Calculated properties

When Sn-site Au in rutile SnO2 (most stable configuration of each charge state) is calculated with HSE (remark: the spin is unsure; the supercell may bias an open shell's anisotropy; not checked against measurements), the gradient of formation energy against tensile biaxial strain, (001) plane, charge -1, p-type limit (E_F at VBM) is -70 meV/% and the formation energy change per unit tensile strain under [100] uniaxial stress, q = -1, E_F at the valence band maximum is -15 meV/%. We ran HSE06 ΔSCF on an O atom (bonded to 1 P at 1.63 Å and 1 Si at 1.63 Å with an angle of 126°; bonded to the added P; 4.4 Å into the amorphous SiO2 from the other interface) at a Si dangling bond (backed by three O) with P in place of the Si (charge 0; 5.9 Å into the amorphous SiO2 from the interface) in a stack of nitrided SiO2 on (001) silicon (remark: atoms' shifts narrowly missed their lab check; one small model of the interface) and found that its O 1s core-level shift relative to the same atom in the defect-free structure is 0.08 eV. We ran r²SCAN+rVV10//rev-vdW-DF2 on the sublimation La2(C2H12B2N)6(s) → La2(C2H12B2N)6(g) (C2H12B2N has SMILES [BH3-][N+]([BH3-])(C)C) (molecular crystal, space group Pna21, 4 formula units per primitive cell, hypothetical packing copied from the Y analogue) (remark: the same calculation in rev-vdW-DF2 missed its lab check on differences between like compounds) and found that its static energy of sublimation ΔE_sub, phonons and molecular vibrations excluded is 167.8 kJ/mol and its Δ_subH at 298 K (approximated by static Δ_subE − 2RT) is 162.8 kJ/mol. We ran GGA-PBEsol on wurtzite ZnO with Zr on 2.08% of the cation sites and compensating vacancies on 2.08% of the cation sites (stress-free, one quasi-random Zn46ZrO48 cell) (remark: not checked against measurements) and found that its open-circuit longitudinal sound velocity along the c axis is 6.07 km/s. We ran HSE06 ΔSCF on a Ga atom (bonded to 3 N at 1.95 to 2.00 Å; 1.9 Å from the defect's centre; 0.9 Å into the GaN from the interface at the Ga face (0001) of GaN) at an N vacancy (charge 0; spin moment 1 μB; 1.6 Å into the GaN from the interface at the Ga face (0001) of GaN) in a stack of Al0.25Ga0.75N grown pseudomorphically on GaN(0001) (remark: atoms' shifts narrowly missed their lab check; one small model of the interface; the alloy is an ordered stand-in; the mean of any spin-split line) and found that its Ga 2p core-level shift relative to the same atom in the defect-free structure is -0.23 eV. When SiH2Cl2 on unpassivated GaP(110) (coverage 0.80 per nm², reacted: split into SiH2Cl (on P) and Cl (on Ga), 1 Si-Cl bond opened) is calculated with r²SCAN+rVV10 (remark: this method missed its lab check; other products may be lower), the reactive adsorption energy relative to the gas-phase molecule (negative = exothermic) is -1.35 eV. When Ge on Al's site next to interstitial O in alpha-Al2O3 (R-3c) (charge 0, spin 1/2, about C1 symmetry, nucleus: O with 4 Al at 1.82 to 1.99 Å, 2.16 Å from the atom with the most spin) is calculated with PBEsol on HSE06 geometries (remark: this charge is never the stable one), the Fermi contact hyperfine coupling a_iso of ¹⁷O is -30.0 MHz, the electron–nuclear dipolar coupling constant T for ¹⁷O (A∥ = A_iso + 2T) is -9.28 MHz, the electric quadrupole interaction constant eQV_zz/h of O-17 is 1.82 MHz and the Voronoi spin population of the atom is 0.054 electrons. When Pb on In's site in InAlP2 (P-4m2) is calculated with DD-RSH-CAM (remark: this method missed its lab check on levels), the free-to-bound emission linewidth at room temperature (hole capture in charge state 0) is 0.29 eV. When Zr-site Sc adjacent to Zr-site Nb in m-ZrO2 (charge +1, spin 1/2, about C1 symmetry, nucleus: Zr with 7 O at 2.06 to 2.26 Å, 2.26 Å from the atom with the most spin) is calculated with HSE (remark: a lower, rearranged state exists; the isotropic part is numerically unsure by about 3 MHz; the isotropic part lacks core polarization), the ⁹¹Zr Fermi contact term A_iso is 10.0 MHz. We ran r²SCAN on HSE06 geometries on interstitial H adjacent to Mg-site Ga in MgO (charge: +1 e, electron spin: 1/2, point group: ~C4v) (remark: this charge is never the stable one) and found that its total spin population on the Ga atoms is 0.20 electrons, its total spin population on the H atoms is 0.26 electrons, its total spin population on the Mg atoms is 0.04 electrons and its total spin population on the O atoms is 0.50 electrons. When the reaction PH2* + H* → PH* + H2(g) (elimination from an adsorbed fragment; the group's H leaves with the other site's H) at neighbouring atoms of two dimers in one row (Ge-PH2 and Ge-H) on otherwise H-covered Ge(001)-2×1 (2.56 nm² cell) is calculated with r²SCAN+rVV10 (remark: not checked against measurements), the reaction energy to separated products at the most favorable site found is 1.35 eV. When Ta-site Bi at an edge dislocation with b ∥ ⟨100⟩ in Ta (Im-3m) (slip vector ⟨100⟩ on (011), line sense along ⟨011⟩, one defect per 9.3 Å of dislocation length) is calculated with GGA-PBEsol, the shortest bond length of Bi at the dislocation core is 2.78 angstrom, the net charge of Bi at the dislocation core from Löwdin population analysis is -0.08 e, the distance of the lowest-energy site from the dislocation core centre is 2.4 angstrom and the excess Voronoi volume of the lowest-energy site, evaluated in the undecorated dislocation core is 15.1 %. We ran TASK on N substituting for the Ge atom at a dangling-bond site (three Ge back bonds) near the GeO2/Ge(001) interface (1.5 Å from interface 2 on the Ge side) (remark: one site in one model; the same calculation in HSE06 missed its lab check) and found that its energy of the 0/-1 charge transition level above the valence-band maximum of germanium is 0.72 eV. When the reaction Mo((CH3)3CN)2(N(CH3)2)2* → Mo((CH3)3CN)(N(CH3)2)2* + (CH3)3CN* on Si-terminated tetragonal MoSi2(112) precovered with 19.4 Mo per nm² (simulation cell of 1.65 nm² in the surface plane) is calculated with harmonic transition-state theory on optB88-vdW//rev-vdW-DF2 (remark: the same calculation in rev-vdW-DF2 missed its lab check on clean surfaces' barriers; only an estimate, as no saddle converged; may be too fast, as any rise to the separated fragments isn't counted), the common logarithm of the reaction probability per molecule striking the surface from the gas at 300 °C is 0.0. When CH2CHCH* dissociation to CHCHCH* and H* on C54-phase TiSi2(131) with mixed Si/Ti termination (indexed with a < b < c) is calculated with RPBE//rev-vdW-DF2, the energy barrier for the surface reaction from the adsorbed initial state is 0.84 eV. When the band of the As-Si stretch of Si bonded to As and three C (one mode per cell) at the reacting site after the step SiMe3(NMe2) → SiMe3* + NMe2* on uncovered GaAs(110) (lateral cell size 1.4 nm²) is calculated with GGA-PBEsol (remark: not checked against measurements; the product may have lower forms; rough, from few k-points), the infrared intensity per cell, sum of the two in-plane polarizations is 13 km/mol. We ran ωB97M-V/SMD//B3LYP-D4 on the first transition state in the aqueous cleavage of the Si-O bond of Si(OSiH3)(OH)2-OSiH3 (a cluster model of SiO2) by H3PO4 (6 further explicit waters, etchant at 1 mol/L, associative path; at this point: Si-O forms) and found that its Wiberg bond order (WBO) of the silicon–oxygen bond to the leaving group is 0.67, its IAO charge on the central Si atom is 1.90 e, its IAO-derived partial atomic charge on the O being displaced is -1.01 e and its Wiberg bond order (WBO) of the forming silicon–oxygen bond is 0.21. We ran HSE on Ti-site Mn in anatase TiO2 (I4_1/amd) (charge +1, spin 2, about Cs symmetry, nucleus: Ti with 6 O at 1.91 to 1.99 Å, 3.0 Å from the atom with the most spin) (remark: hardly checked against measurements for such a metal; a lower, rearranged state exists; a state with opposed spins is lower; the ground state is unsure) and found that its ⁴⁷Ti isotropic hyperfine coupling constant is -1.23 MHz and its ⁴⁷Ti anisotropic hyperfine coupling b (A∥ = a + 2b) is -0.19 MHz. When gaseous SbMe2 (name: dimethylantimony) is calculated with binary-encounter-Bethe (BEB) theory on G0W0 levels//ωB97X-D3(BJ) (remark: not checked against measurements), the Maxwellian-averaged ionization rate coefficient at an electron temperature of 2 eV is 8.1e-16 m³/s, the Maxwellian-averaged ionization rate coefficient at an electron temperature of 3 eV is 4.7e-15 m³/s, the Maxwellian-averaged ionization rate coefficient at an electron temperature of 5 eV is 2.4e-14 m³/s and the Maxwellian-averaged ionization rate coefficient at an electron temperature of 10 eV is 1e-13 m³/s. We ran rev-vdW-DF2//r²SCAN+rVV10 on the reaction F(g) → F(surface) on F-adsorbed Ag(111) (θ = 27.8 F/nm², initially adsorbate-free surface) (lateral cell area of 0.86 nm²) (remark: r2SCAN+rVV10 missed its lab check; a rebuilt layer, which a real surface needn't reach) and found that its mean energy of reaction for building up this coverage from zero is -3.34 eV. When a freestanding 3.15-nm-thick (100)-oriented thin film of AlOs (Pm-3m) (21-layer slab, Al-terminated on both sides) is calculated with PBEsol on rescaled r²SCAN geometries, the N(E_F) is 0.593 states/(eV atom). When the etch step (*Si)(*SiH)Si(OH)2 + H2O(g) → (*Si)Si(OH)3 + *SiH2 (H2O breaking the Si-Si chain bond; once the site has reacted with 1 H2O) on Si(110), with one H on each top Si atom (1.25 nm² cell) is calculated with transition-state theory on rev-vdW-DF2//r²SCAN+rVV10 (remark: r2SCAN+rVV10 missed its lab check on barriers), the log10 of the rate of passage through the TS in s⁻¹ per free site from the gas-phase reactant at 1 Torr and 25 °C is -16.6, the log10 of the rate of passage through the TS in s⁻¹ per free site from the gas-phase reactant at 1 Torr and 250 °C is -8.7, the log10 of the rate of passage through the TS in s⁻¹ per free site from the gas-phase reactant at 1 Torr and 600 °C is -4.3, the log₁₀[k(25 °C)/s⁻¹] for reaction from the adsorbed complex is -13.3, the log₁₀[k(250 °C)/s⁻¹] for reaction from the adsorbed complex is -2.6 and the log₁₀[k(600 °C)/s⁻¹] for reaction from the adsorbed complex is 3.2. We ran HSE on vanadium (V, which isn't a vacancy) on Si's site next to interstitial F in 4H-SiC (P63mc) (4H polytype, charge -1, spin 1/2, on the hexagonal site of Si, about Cs symmetry, nucleus: Si with 4 C at 1.89 to 1.91 Å, 3.11 Å from the atom with the most spin, mean of 2 alike) (remark: a mean over unlike nuclei or directions; the isotropic part lacks core polarization) and found that its weakest principal silicon-29 hyperfine coupling is -6.06 MHz, its ²⁹Si A-tensor principal component of second-largest magnitude is -6.71 MHz and its ²⁹Si A-tensor eigenvalue of greatest magnitude is -8.81 MHz. When a Ga atom (bonded to 5 O; 3.42 Å from the defect) at interstitial H (charge -1; as a hydroxyl; nearest metals Ga at 2.3 Å, Zn at 2.4 Å, Ga at 2.6 Å, Ga at 3.1 Å and Zn at 3.2 Å) in a-Ga-Zn-O (cation ratio Ga:Zn = 5:1) is calculated with r²SCAN (remark: not checked against measurements; a learned potential made the glass; metals trap two of the electrons; without the cell's charged background, about 0.2 eV higher per unit of positive charge; with the core hole its sign may differ), the initial-state Ga 1s binding energy relative to the average for gallium in the defect-free film is -0.02 eV and the initial-state Ga 1s core-level binding energy shift relative to the same atom in the defect-free structure is 0.10 eV. We ran HISS on a substitutional chlorine impurity (Cl_O) in amorphous In-Ga-Zn-O of composition In:Ga:Zn = 2:1:2 (original O-site coordination: 1 Ga + 3 In at 1.82, 2.17, 2.27 and 2.31 Å, respectively) (remark: a learned potential made the glass; not checked against measurements; one site in one model; one of its charges may have a lower form) and found that its (−1/+1) level's depth below the conduction band minimum is -0.92 eV. We ran r²SCAN+rVV10//rev-vdW-DF2 on SiHI2 on Co/Si-terminated CoSi(100) with preadsorbed acac (2.6 nm⁻²) (1.56 nm² cell, acac: acetylacetonate) (remark: the same calculation in rev-vdW-DF2 missed its lab check on clean surfaces; the slab's lower magnetic state isn't used; the clean surface's cell may differ in width) and found that its change in adsorption energy relative to the clean surface (positive = weaker binding) is 1.53 eV. When Mn substituting for Si at the (111) twin boundary in MnP-type NiSi (2.63 solute atoms per nm²) is calculated with r²SCAN + Landauer transport (remark: this method missed its lab check on pure metals' clean boundaries; the solute hardly binds there; the solute's site lies off the boundary plane; the solute changed the boundary's structure; what a magnetic solute adds depends strongly on the functional; may not be converged), the RA of the spin-up channel alone is 3.60 fΩ m² and the RA_↓ is 3.64 fΩ m². We ran r²SCAN+rVV10 on non-polar orthorhombic HfO2 (space group Pbcn) co-doped with 3.12 cat.% Y and 3.12 cat.% V (zero stress, one Hf30YVO64 special quasirandom structure (SQS)) (remark: not checked against measurements) and found that its relative energy (polar Pca2_1 phase = 0) is 51.8 meV per formula unit. We ran DD-PBE0 on HSE06 geometries on interstitial H adjacent to Al-site Zr in AlN (charge +1, spin 1/2, about Cs symmetry, nucleus: Al with 4 N at 1.88 to 1.90 Å, 4.06 Å from the atom with the most spin) (remark: this charge is never the stable one; the isotropic part lacks core polarization) and found that its isotropic hyperfine parameter a for ²⁷Al is 19.6 MHz and its b(²⁷Al) = (A_∥ − A_iso)/2 is 2.20 MHz. When the band of the Si-O stretch of OH bonded to Si (mixed with the bend of OH bonded to Si; motion of the slab's own bonds; the lower in wavenumber of 2 such; 3 modes per cell) at the reacting site after the step O-MoOCl3* + H → O-MoOCl2* + HCl (earlier: MoOCl4 binds at O-H and loses Cl as HCl) on α-cristobalite SiO2(101) with 4.9 single silanols per nm² (1.6 nm² cell) is calculated with r²SCAN+rVV10 (remark: the product may have lower forms), the average length of the stretching bonds is 1.628 angstrom, the Cartesian force constant of the bonded pair projected onto the bond axis is 26.6 eV/Å² and the proportion of the band due to the named motion is 51 %. We ran RPBE on a 5-atom Ta cluster on bare RuAl(110) (unreacted with the surface) (remark: the same calculation in r2SCAN+rVV10 missed its lab check) and found that its E(heaped or upright) − E(flat-lying) is 0.20 eV. When the gas-phase ligand exchange MoH(O)2Br + SiH4 → MoH2(O)2 + SiH3Br is calculated with ωB97X-D3(BJ), the bond length r(Mo–Br) (reactant 1, reacting bond) is 2.39 angstrom, the BO_Mayer(Mo–Br) of the reacting bond in reactant 1 is 1.03, the q(Mo) (Hirshfeld, reactant 1) is 0.83 e, the R_Si–H (reacting bond in reactant 2) is 1.48 angstrom, the MBO of the reacting Si–H bond in reactant 2 is 0.96 and the net atomic charge of Si in the second reactant from Hirshfeld analysis is 0.29 e.